First-principles data

tetragonal BaSr4Au2O8 (space group I4/mmm, tetragonal), temp. 600 K / r2SCAN meta-GGA / κL along a 2.0 W/(m·K) / lattice thermal conductivity along [010] 2.0 W/(m·K) / c-axis lattice thermal conductivity 2.4 W/(m·K)
orthorhombic silver tetrafluoroaurate (space group Fddd, orthorhombic) / r2SCAN meta-GGA / root-mean-square displacement of fluorine atoms along a at 298 K 0.134 angstrom / root mean square displacement (RMSD) of F along the crystallographic b axis at 298 K 0.162 angstrom / 298 K rms displacement ⟨u_c²⟩^(1/2) of fluorine atoms 0.153 angstrom
hexagonal Ca5(PO4)3Br (space group P6_3/m, hexagonal) / HSE06 hybrid DFT / high-frequency dielectric constant 2.85 / refractive index 1.69 / optical anisotropy Δn 0.015 / reflectance R (hν < Eg) 0.066 / electronic polarizability volume 25.4 Å³ per formula unit; vs experiment: refractive index 1.694 (apatite, at 589 nm, along c)
rhombohedral Bi2ZnPdO6 (space group R3, rhombohedral) / r²SCAN+SOC (remark: The undoped crystal's own electrons and holes change the coefficient by 10 μV/K or more up to 10¹⁸ per cm³ at 600 K and up to 10¹⁹ at 900 K, and the second set's often at heavier doping and lower temperature too. Those values, of which some even have their sign reversed, hang on the gap, and on giving electrons and holes the same relaxation time. r2SCAN usually makes a gap too narrow. HSE06 gives these bands a gap of 1.74 eV) / intrinsic thermopower at 600 K -543 uV/K / intrinsic thermopower at 900 K -396 uV/K